Simulation summary

According to r²SCAN+rVV10, C18H11BF5NO (P-1) has a volume of 9.8 Å³/atom.
According to r²SCAN+SOC, Cs2SiSeS2 (C2/m) has a valence spin splitting of 0.00 meV, a valence spin splitting coefficient α of 0.00 eV Å, a conduction spin splitting of 0.00 meV and a conduction spin splitting coefficient α of 0.00 eV Å.